DFT results

r2SCAN meta-GGA predicts that Fe incorporated on the Ga sublattice (Fe(Ga)) in SC16 gallium(III) arsenide (1 out of 16) has a substitution energy E_sub of 1.34 eV.
r²SCAN+SOC predicts that a (100) slab of BaRuIrGe2 in I-4m2 (12.8 Å thick film) has a work function Φ of 3.73 eV.
r2SCAN meta-GGA gives a neutral In monovacancy (V(In)) in Cs2NaInH6 in Fm-3m (40-atom supercell) a largest atomic spin magnetic moment of 0.100 μ_B.
WC gives a neutral Al monovacancy (V(Al)) in AgAlSiTe4 in I-4 (supercell size: 35 atoms, reference: pure elements) (remark: doubtful: it includes the strain energy of another functional's geometry) a defect formation energy of 2.66 eV.
r2SCAN meta-GGA gives a (11-20) slab of La2CoRhO6 in R-3 (8.4 Å thick film) a density of electronic states g(E) within roughly 0.2 eV on either side of the Fermi level of 0.322 states/eV per atom, a degree of spin polarisation around EF of -77.42 % and a largest atomic spin magnetic moment of 2.764 μ_B.
PET-MAD-S 1.6 (machine-learned potential) predicts that Nb2CSb in R-3m has a G_VRH of 62.52 GPa, a Young's modulus E in the Hill approximation of 166.6 GPa, a second-order elastic constant C11 of 220.0 GPa, a second-order elastic constant C12 of 115.4 GPa, a second-order elastic constant C13 of 137.4 GPa and a second-order elastic constant C33 of 293.2 GPa.
r²SCAN+rVV10 gives a neutral Nb-on-K antisite in KNbO3 in Amm2 (30-atom cell) a calculated highest occupied to lowest unoccupied eigenvalue gap of 0.000 eV.
r2SCAN meta-GGA gives a neutral N monovacancy (V(N)) (site 2 of 3) in ZrTi7N8 in Cmmm (32-atom supercell) a density of electronic states g(E) within roughly 0.4 eV on either side of the Fermi level of 0.418 states/eV per atom.
HSEsol predicts that TaSnSSe3 in Pm has a calculated Eg of 0.00 eV.
HSE06 hybrid DFT gives RbUAuTe3 in Cmcm a largest atomic spin magnetic moment of 2.053 μ_B.
HSE06 hybrid DFT predicts that cubic Laves phase TmAl2 has a density of electronic states g(E) within roughly 0.4 eV on either side of the Fermi level of 1.309 states/eV per atom, a degree of spin polarisation around EF of -65.97 % and a largest atomic spin magnetic moment of 1.611 μ_B.
HSE03 predicts that a (11-20) slab of CdHgTe2 in P3m1 (11.5 Å thick film) has an ionization potential (IP) of 5.49 eV.
r²SCAN+D4 gives Si incorporated on the Al sublattice (Si(Al)) (5-fold site) in BaAl4 in I4/mmm (biaxial ε∥ = -1.5% on (001), doping level 1/20) a density of electronic states g(E) within roughly 0.4 eV on either side of the Fermi level of 0.314 states/eV per atom.
rev-vdW-DF2 gives Zn incorporated on the Ag sublattice (Zn(Ag)) in AuAgF5 in C2/c (1 out of 4) a calculated largest Eg near the Fermi energy of 1.050 eV and a calculated highest occupied to lowest unoccupied eigenvalue gap of 0.212 eV.
r2SCAN meta-GGA gives Hf6TiN7 in I4/mmm a unit-cell parameter a of 3.177 Å and a lattice constant c of 31.50 Å.
SG4 gives Co3Si3Ge in Cm (remark: doubtful: the cell and its end members may not have kept one structure) an enthalpy of mixing ΔH_mix from the C2/m end members Co3Ge4 and Co3Si4 of -0.443 meV/atom.